Computed values

## TlPb$_2$O$_2$Cl$_3$ in C2/m
r²SCAN+rVV10 results
remark: without LO-TO splitting
highest Γ-point phonon frequency: 573 cm-1

## TlAl(SO$_4$)$_2$ in P$\bar{3}$
DFT-r2SCAN results
remark: without LO-TO splitting
highest Γ-point phonon frequency: 1276 cm-1

## La$_2$ScAlO$_6$ in R$\bar{3}$
DFT-r2SCAN results
remark: without LO-TO splitting
highest Γ-point phonon frequency: 731 cm-1

## Ta$_2$N$_3$F in C2/m
DFT-r2SCAN results
remark: without LO-TO splitting
highest Γ-point phonon frequency: 922 cm-1